## underdense amorphous InGaZnO₄ of density 4.75 g/cm³, Ga atom (bonded to 4 O at 1.83 to 1.87 Å) (the lower in coupling of 2 such), defect-free quenched configuration #6
LAK on r²SCAN geometries results
remark: such values missed their lab check; a learned potential made the glass
⁷¹Ga C_Q: 9.6 MHz

## amorphous Ga₂O₃ (a-Ga₂O₃), Ga atom (bonded to 4 O; 3.72 Å from the defect) at an O vacancy holding one H (charge +1; as H on metal; the missing O was bonded to 3 Ga; nearest metals Ga at 1.7 Å, Ga at 1.9 Å, Ga at 2.1 Å, Ga at 3.3 Å and Ga at 3.4 Å)
LAK on r²SCAN geometries results
remark: such values missed their lab check; a learned potential made the glass
⁷¹Ga C_Q: 30.4 MHz

## amorphous Ga-Zn-O with Ga:Zn = 1:1, Ga atom (neighbours O at 1.81, 1.83, 1.86 and 1.98 Å; nearest metal Zn at 2.98 Å; 2.7 Å from the defect) at interstitial H (charge +1; as a hydroxyl; nearest metals Zn at 2.4 Å, Zn at 2.4 Å, Zn at 2.5 Å, Ga at 2.6 Å and Ga at 2.7 Å)
HSE06 on r²SCAN geometries results
remark: such values missed their lab check; a learned potential made the glass; includes a lasting rearrangement of the glass
⁷¹Ga C_Q: 25.9 MHz
ηQ: 0.74

## amorphous mixed oxide of indium, gallium and zinc in the atomic proportions 1:2:1, Ga atom (bonded to 4 O at 1.82 to 1.89 Å) (the lower in coupling of 2 such), defect-free quenched configuration #2
HSE06 on r²SCAN geometries results
remark: such values missed their lab check; a learned potential made the glass
⁷¹Ga C_Q: -13.6 MHz